At the r2SCAN meta-GGA level, sodium strontium iron nitride (NaSr2Fe2N3) [No. 15] shows a m_e* of 1.41 m_e.

At the DFT (PBEsol) level, TiNb11 [Immm] (at 8 GPa) shows a density of electronic states g(E) within roughly 0.4 eV on either side of the Fermi level of 1.369 states/eV per atom.

At the r2SCAN meta-GGA level, WIrNi4 [F-43m] (-1.5% biaxial strain in the (001) plane) shows a volume per atom of 11.5 A^3/atom.

According to r2SCAN+D3(BJ), AlPGeS [No. 156] has a m_e* of 0.49 m_e.

At the vdW-DF-cx level, magnesium cadmium tin oxide (MgCd2SnO4) [No. 44] (at 20 GPa) shows a density of electronic states g(E) within roughly 0.2 eV on either side of the Fermi level of 0.141 states/eV per atom.

At the LAK level, the Ti-Ag-Al compound TiAg2Al [No. 123] shows a density of electronic states g(E) within roughly 0.2 eV on either side of the Fermi level of 0.479 states/eV per atom, a mean Fermi velocity ⟨v_F⟩ of 6.180 10⁵ m/s and a highest spin magnetic moment among all atomic sites of 0.952 Bohr magnetons.

According to HSE06 hybrid DFT, the Ta-Pd compound TaPd [No. 129] (ε_[100] = +2%, uniaxial) has a density of electronic states g(E) within roughly 0.2 eV on either side of the Fermi level of 0.358 states/eV per atom and a mean Fermi velocity ⟨v_F⟩ of 6.750 10⁵ m/s.

At the LAK level, titanium indium aluminum oxide (TiIn2AlO6) [No. 146] shows a magnetization M of 0.09 μB per atom.

According to r2SCAN meta-GGA, BaSrY2O5 [P-1] (+1.5% biaxial strain in the (001) plane, other dimensions held) has a computed minimum direct energy gap of 3.708 eV.

According to r2SCAN+D3(BJ), Si2H7N3O2 [P-1] (remark: doubtful) has a m_e* of 3.00 m_e.

At the DFT (PBEsol) level, nickel silver manganese oxide (NiAg2Mn2O6) [No. 146] shows a heat of formation of -1.10 eV atom⁻¹.

According to r2SCAN meta-GGA, NiGaSi2O6 [No. 146] (ordered R3 structure with 50% unlike-atom pairs) has a highest spin magnetic moment among all atomic sites of 1.634 Bohr magnetons and a relative energy taking the R3 atomic ordering with 100% unlike-species pairs as zero of -133.2 meV atom⁻¹.

At the DFT (PBEsol) level, Pb3Mg2Se5 [R-3m] shows a volume per atom of 25.1 A^3/atom.

At the BEEF-vdW level, the Ta-V-Rh compound TaV5Rh2 [No. 115] (biaxially strained by +2% in the (001) plane, cell otherwise fixed) shows an energy difference ΔE with respect to the unstrained lattice of 17.06 meV atom⁻¹ and a mean biaxial stress (tension positive) of 9.399 GPa.

At the MS1 level, the Pd-Pt compound Pd6Pt [No. 12] shows a computed bandgap of 0.00 eV.

According to HSE06 hybrid DFT, ordered Mg0.5Hg0.5Se [No. 1] has a volume per atom of 27.8 A^3/atom.

According to HISS, Mg3PbSe2Te2 [Fmm2] has a m_e* of 0.51 m_e.

At the r2SCAN meta-GGA level, ruthenium aluminum silicide (Ru6Al5Si) [No. 65] shows an elastic Debye temperature θ_D of 546.5 K.

At the HSE06 hybrid DFT level, Re3VS4Te4 [R3m] (remark: doubtful: it includes the strain energy of another functional's geometry) shows a heat of formation of -0.54 eV atom⁻¹.

According to r2SCAN meta-GGA, barium copper tin germanide (BaCu2SnGe) [No. 107] ((001) in-plane biaxial strain of +1.2%) has a density of electronic states g(E) within roughly 0.2 eV on either side of the Fermi level of 0.391 states/eV per atom, an energy difference ΔE with respect to the unstrained lattice of 2.214 meV atom⁻¹ and a mean biaxial stress (tension positive) of 1.332 GPa.

According to HSE06 hybrid DFT, cadmium mercury zinc selenide (CdHg2Zn2Se5) [No. 160] has a computed minimum direct energy gap of 0.827 eV.

At the PET-MAD-S 1.6 (machine-learned potential) level, B2PN [I-42d] shows a lowest Γ-point phonon frequency excluding acoustic modes (imaginary reported as negative) of 408.3 cm-1.

At the DFT (PBEsol) level, WInO4 [Cmmm] (+2% uniaxial strain along [010], other dimensions held) shows a density of electronic states g(E) within roughly 0.2 eV on either side of the Fermi level of 0.230 states/eV per atom, an energy difference ΔE with respect to the unstrained lattice of 4.191 meV atom⁻¹ and a uniaxial stress (tension positive) of 5.751 GPa.

At the MS-PBEl level, HfTi2Si3 [P-1] (remark: doubtful: it includes the strain energy of another functional's geometry) shows a heat of formation of -0.72 eV atom⁻¹.